Within HSE06 hybrid DFT, stannite Ag₂CdGeSe₄ [I4̄2m] is found to have a calculated smallest direct gap of 0.874 eV.
Within sX-LDA, RhAsS [P2₁3] is found to have a calculated smallest direct gap of 2.064 eV.
Within HSE06 hybrid DFT, the (110) surface of KHgTlTe [F-43m] (5.7 Å film) (remark: doubtful: the cells may differ in a second way, such as a distortion that only some of them made, so their differences needn't come from the stated change) is found to have a calculated smallest direct gap of 1.850 eV.
The (010) surface of ScAgTe2O8 [Cmmm] (10.7 Å film) was studied in HSEsol, where its calculated smallest direct gap equals 1.051 eV.